{"compound": "SiMe3Cl adsorbed on β-Si3N4(0001) with 6.0 Cl and 6.0 NH per nm²", "system": "coverage 0.67 per nm², intact", "method": "r2SCAN+rVV10", "shortest nonbonded distance from adsorbate Cl to surface Cl [Å]": 3.55, "largest change in Si-Cl bond length on adsorption [Å]": 0.010}